DFT results

[PET-OMat-S (machine-learned potential)] AgCuF6 [P312]: lowest zone-center optical phonon frequency (negative if imaginary) = 127.0 1/cm
[r2SCAN] CsK4H5 [C2/m], -1.5% biaxial strain in the (001) plane: lowest zone-center optical phonon frequency (negative if imaginary) = 46.14 1/cm, direction-averaged optical dielectric constant = 2.687, directionally averaged long-wavelength refractive index = 1.639
[PBEsol] ordered In0.5Al0.25Ga0.25P0.25As0.75 [Cm]: lowest zone-center optical phonon frequency (negative if imaginary) = 64.57 1/cm
[PBEsol] Mg3GeO [Pm-3m]: lowest zone-center optical phonon frequency (negative if imaginary) = 155.4 1/cm
[HSE06] Fe3Ni2 [C2/m]: lowest zone-center optical phonon frequency (negative if imaginary) = 126.9 1/cm
[r2SCAN+D3(BJ)-ATM] BeInAlTeSe3 [P1], at p = 6 GPa: lowest zone-center optical phonon frequency (negative if imaginary) = 69.35 1/cm, direction-averaged optical dielectric constant = 6.962, directionally averaged long-wavelength refractive index = 2.639
[HSE06] Mg2LaHgP3 [P6_3/mmc]: lowest zone-center optical phonon frequency (negative if imaginary) = 23.54 1/cm
[optB88-vdW] Sr2CN2F2 [P-3m1], +1% uniaxial strain along [1-100]: lowest zone-center optical phonon frequency (negative if imaginary) = 69.01 1/cm
[PET-OMat-S (machine-learned potential)] RbSbTe2 [R-3m]: lowest zone-center optical phonon frequency (negative if imaginary) = 52.32 1/cm
[r2SCAN] In3AlP3Sb [R3m], on the lattice of In3AlAs3Sb: lowest zone-center optical phonon frequency (negative if imaginary) = 38.49 1/cm
[HSE06+D3] Mg2Al2Te4Se [P-3m1], +0.5% uniaxial strain along [1-100] (remark: doubtful: the cell may not be fully relaxed): lowest zone-center optical phonon frequency (negative if imaginary) = 26.18 1/cm
[rVV10] In3GaSe2S2 [Cm], at 6 GPa: lowest zone-center optical phonon frequency (negative if imaginary) = 42.51 1/cm
[SevenNet-0 (machine-learned potential)] TaRh2B4 [Immm], -0.75% uniaxial strain along [001] (remark: doubtful: it relaxed to a cell whose proportions differ from the given one's by over 8%): lowest zone-center optical phonon frequency (negative if imaginary) = -171.1 1/cm
[HSE06] TiV2C2 [R-3m]: lowest zone-center optical phonon frequency (negative if imaginary) = 157.6 1/cm
[PBEsol] Zr3Hf2AlC2 [P3m1]: lowest zone-center optical phonon frequency (negative if imaginary) = 45.42 1/cm, phonon-limited in-plane resistivity ρab at 300 K = 28.76 μΩ·cm, 300 K lattice-scattering resistivity along c = 234.8 μΩ·cm, electron-phonon coupling constant λ = 0.377, electron mean free path at 300 K = 6.835 nm
[r2SCAN] MgZrNi2 [Fm-3m]: lowest zone-center optical phonon frequency (negative if imaginary) = 119.8 1/cm
[HSE06] L12 PtPd3 [Pm-3m], -1% equibiaxial strain in (001): lowest zone-center optical phonon frequency (negative if imaginary) = 131.5 1/cm
[PBEsol] Sc5InN6 [P-3m1]: lowest zone-center optical phonon frequency (negative if imaginary) = 91.87 1/cm
[MACE-MPA-0 (machine-learned potential)] Sr2ScRuO6 [Fm-3m] (remark: not the ground state): lowest zone-center optical phonon frequency (negative if imaginary) = -123.6 1/cm
[PET-OMat-S (machine-learned potential)] MoAgNi2 [I4/mmm]: lowest zone-center optical phonon frequency (negative if imaginary) = 159.3 1/cm
[PBEsol] AgAuSn8 [C222], -2% biaxial strain in the (100) plane: lowest zone-center optical phonon frequency (negative if imaginary) = 23.40 1/cm
[r2SCAN] Fr3CsPt2H4 [Amm2], +3% equibiaxial strain in (100), other strain components zero: lowest zone-center optical phonon frequency (negative if imaginary) = 14.78 1/cm
[PET-MAD-S 1.6 (machine-learned potential)] ordered Si0.5Ge0.5 [P6_3mc], +0.5% equibiaxial strain in (10-10): lowest zone-center optical phonon frequency (negative if imaginary) = 64.97 1/cm
[PBEsol] Ti2VAlN2 [Imm2]: lowest zone-center optical phonon frequency (negative if imaginary) = 183.8 1/cm